DFT results

Q: What does GGA-PBE give for AlN?
A: The total magnetic moment per atom is 0.00 μ_B/atom.

Q: What does r²SCAN give for Fe7As (C2/m, No. 12)?
A: The total magnetic moment per atom is 2.30 μ_B/atom.

Task: estimate the GGA-PBE result for MnHfTaO6 (P4_2nm, No. 102).
Answer: total magnetic moment per atom 0.00 μ_B/atom

Q: What does r²SCAN+rVV10 give for LiVF3 (P2_1/c, No. 14)?
A: The total magnetic moment per atom is 0.00 μ_B/atom.

Task: estimate the r²SCAN result for Li2Pd3O7 (P-3c1, No. 165).
Answer: total magnetic moment per atom 0.00 μ_B/atom

Task: estimate the r²SCAN+U result for CsVF4 (P4/mmm).
Answer: total magnetic moment per atom 0.00 μ_B/atom

Q: What does r²SCAN give for V5C3H2 (R-3m, No. 166)?
A: The total magnetic moment per atom is 0.00 μ_B/atom.

Task: estimate the r²SCANh result for Ra2BaWO6 (Fm-3m, No. 225).
Answer: total magnetic moment per atom 0.00 μ_B/atom

Q: What does r²SCAN give for Zr3As2 (Pnma, No. 62)?
A: The total magnetic moment per atom is 0.00 μ_B/atom.

Task: estimate the r²SCAN result for Fe9Co16Al7 (Fm-3m, No. 225).
Answer: total magnetic moment per atom 1.41 μ_B/atom

Q: What does GGA-PBEsol give for La2CuAuSe4 (P2/c)?
A: The total magnetic moment per atom is 0.00 μ_B/atom.

Q: What does r²SCAN give for LiAl2B2 (R-3m)?
A: The total magnetic moment per atom is 0.00 μ_B/atom.

Task: estimate the r²SCAN result for Nb2VRe (Fm-3m, No. 225).
Answer: total magnetic moment per atom 0.12 μ_B/atom

Q: What does rev-vdW-DF2 give for K2O (R-3m)?
A: The total magnetic moment per atom is 0.00 μ_B/atom.

Task: estimate the r²SCAN+rVV10 result for LaC3OI (P-3m1).
Answer: total magnetic moment per atom 0.00 μ_B/atom

Task: estimate the r²SCAN result for CaZnSn (P6_3/mmc, No. 194).
Answer: total magnetic moment per atom 0.00 μ_B/atom